- orthorhombic Ca2VO3 (calcium vanadium oxide) (No. 71), -1.6% uniaxial strain parallel to [010]: HLE16 largest spin moment on one atom 2.873 μB
- rhombohedral K2BaSnI6 (potassium barium tin iodide) (No. 146), -1.6% uniaxial strain parallel to [11-20]: PBEsol (remark: without LO-TO splitting) highest zone-center phonon frequency 109 cm-1
- CdIn2GeO6 (R3): PBEsol formation energy -1.55 eV/atom
- cubic intermetallic NbPdCu4 (No. 216): PBEsol+DMFT largest lasting moment of a d shell in the paramagnet 0.191 μB, largest instantaneous moment of a d shell 1.819 μB, mass enhancement of the quasiparticles 1.085
- monoclinic Y2ScN2 (yttrium scandium nitride) (No. 8): LDA (remark: doubtful: it includes the strain energy of another functional's geometry) formation energy -1.69 eV/atom
- orthorhombic ordered In0.2Ga0.4Al0.4P (No. 44): r2SCAN (remark: without LO-TO splitting) highest zone-center phonon frequency 450 cm-1
- sphalerite-type CdTe, +1% uniaxial strain parallel to [111]: HSE06 calculated band gap 1.49 eV; vs experiment: unstrained CdTe (cubic, F-43m): band gap 1.45 eV
- monoclinic SrGaH5 (strontium gallium hydride) (No. 4): MACE-MPA-0+D3(BJ) (machine-learned potential) volume 12.3 Å³/atom